DFT results

With SevenNet-l3i5 (machine-learned potential), we obtain for monoclinic CoNiO2 (P2/m) (biaxial ε_∥ = +1.2%, (001) plane) (remark: doubtful: it relaxed to a cell whose proportions differ from the given one's by over 8%) an energy relative to the unstrained structure of 2.114 meV/atom and a half-trace of the in-plane stress tensor (compression negative) of 2.813 GPa.

Calculations on trigonal ScLuO3 (P3m1) (biaxial ε_∥ = +3.6%, (0001) plane) with GGA-PBE (remark: doubtful) yield an energy relative to the unstrained structure of 25.85 meV/atom.

With MACE-MPA-0 (machine-learned potential), we obtain for Rb2TeCl3Br3 (R3m) (+4.5% uniaxial strain along [11-20]) an energy relative to the unstrained structure of 1.885 meV/atom and a uniaxial tensile stress (negative in compression) of 0.370 GPa.

Calculations on ScGe2SbTe5 (P3m1) (+2% biaxial strain in the (0001) plane) with LDA yield an energy relative to the unstrained structure of 5.952 meV/atom and a half-trace of the in-plane stress tensor (compression negative) of 1.693 GPa.

Calculations on monoclinic Na2Ag3Cl5 (C2/m) (biaxial ε_∥ = -3%, (100) plane) with SevenNet-l3i5 (machine-learned potential) yield an energy relative to the unstrained structure of 5.445 meV/atom and a half-trace of the in-plane stress tensor (compression negative) of -1.314 GPa.

Calculations on GeSiO4 (P21) (+1.6% biaxial strain in the (001) plane, other dimensions held) with GGA-PBEsol yield an energy relative to the unstrained structure of 0.506 meV/atom and a half-trace of the in-plane stress tensor (compression negative) of 0.716 GPa.

Calculations on Sr3HfTi2O9 (P-3m1) (+1.5% biaxial strain in the (0001) plane) with GGA-PBEsol yield an energy relative to the unstrained structure of 5.601 meV/atom and a half-trace of the in-plane stress tensor (compression negative) of 4.982 GPa.

Calculations on 1T-hafnium disulfide (+1% equibiaxial strain in (0001), other strain components zero) with LDA yield an energy relative to the unstrained structure of 2.096 meV/atom and a half-trace of the in-plane stress tensor (compression negative) of 1.745 GPa.

Calculations on tetragonal AlInMnNi (P4/mmm) (biaxial ε_∥ = +3%, (001) plane) with MACE-MPA-0 (machine-learned potential) yield an energy relative to the unstrained structure of 7.481 meV/atom and a half-trace of the in-plane stress tensor (compression negative) of 2.728 GPa.

With PET-OMat-S (machine-learned potential), we obtain for Na2Zn2CSe (P4mm) (-1.5% uniaxial strain along [110]) an energy relative to the unstrained structure of 1.096 meV/atom and a uniaxial tensile stress (negative in compression) of -1.254 GPa.

With GGA-PBE, we obtain for rhombohedral ordered Cd0.5Hg0.5Se0.5Te0.5 (R3m) (+3% equibiaxial strain in (0001), other strain components zero) an energy relative to the unstrained structure of 15.15 meV/atom and a half-trace of the in-plane stress tensor (compression negative) of 2.373 GPa.

With MACE-MPA-0 (machine-learned potential), we obtain for Cu2H2OS (Pm) (-0.8% biaxial strain in the (001) plane) an energy relative to the unstrained structure of 0.239 meV/atom and a half-trace of the in-plane stress tensor (compression negative) of -0.383 GPa.

Calculations on tetragonal NiMn (P4/mmm) (+1.5% strain along the [001] axis, no transverse cell relaxation) with MEAM (force field) yield an energy relative to the unstrained structure of 1.756 meV/atom and a uniaxial tensile stress (negative in compression) of 3.169 GPa.

With MACE-MPA-0 (machine-learned potential), we obtain for tetragonal InGa2P3 (I-4m2) (applied [100]–[001] shear of +2.25%) an energy relative to the unstrained structure of 1.675 meV/atom and a stress in shear of 1.047 GPa.

With MACE-MPA-0 (machine-learned potential), we obtain for monoclinic HfZr5N6 (C2/m) (applied [010]–[001] shear of +1.5%) an energy relative to the unstrained structure of 1.089 meV/atom and a stress in shear of 1.916 GPa.

With CHGNet 0.3.0 (machine-learned potential), we obtain for CuAu-I ordered In0.5Ga0.5As (biaxial ε_∥ = +1.6%, (001) plane) an energy relative to the unstrained structure of 1.073 meV/atom and a half-trace of the in-plane stress tensor (compression negative) of 0.362 GPa.

With rigid-ion Morse (force field), we obtain for cubic perovskite barium titanate (uniaxially strained by +1.5% along [001]) an energy relative to the unstrained structure of 1.136 meV/atom and a uniaxial tensile stress (negative in compression) of 1.869 GPa.

Calculations on orthorhombic CaCeCuO4 (Aem2) (biaxial ε_∥ = +0.5%, (001) plane) with MACE-MPA-0 (machine-learned potential) yield an energy relative to the unstrained structure of 0.335 meV/atom and a half-trace of the in-plane stress tensor (compression negative) of 0.816 GPa.

With GGA-PBE, we obtain for B20 RuGe (P213) (biaxial ε_∥ = -2%, (111) plane) an energy relative to the unstrained structure of 14.33 meV/atom and a half-trace of the in-plane stress tensor (compression negative) of -7.701 GPa.

Calculations on triclinic BiSbAs2O10 (P-1) (biaxial ε_∥ = -2%, (100) plane) with MACE-MPA-0 (machine-learned potential) yield an energy relative to the unstrained structure of 4.725 meV/atom and a half-trace of the in-plane stress tensor (compression negative) of -2.609 GPa.

With SevenNet-0 (machine-learned potential), we obtain for tetragonal InPS4 (I-4) (biaxial ε_∥ = -2%, (001) plane) an energy relative to the unstrained structure of 0.579 meV/atom and a half-trace of the in-plane stress tensor (compression negative) of -0.154 GPa.

Calculations on trigonal ordered Mg2Ge0.5Si0.5O4 (P3m1) (+3% equibiaxial strain in (0001), other strain components zero) with GGA-PBE yield an energy relative to the unstrained structure of 12.61 meV/atom and a half-trace of the in-plane stress tensor (compression negative) of 6.051 GPa.

Calculations on a two-dimensional (2D) nanosheet of MoSSe (uniaxial strain ε_yy = +0.8%, y in-plane and ⊥ shortest lattice vector) with MACE-MPA-0 (machine-learned potential) yield an energy relative to the unstrained structure of 0.782 meV/atom and a uniaxial stress as force per unit width (positive for tension) of 1.012 N/m.

With PET-OMat-S (machine-learned potential), we obtain for cubic NiCo2Se4 (Fd-3m) (-3% equibiaxial strain in (001), other strain components zero) an energy relative to the unstrained structure of 24.58 meV/atom and a half-trace of the in-plane stress tensor (compression negative) of -8.145 GPa.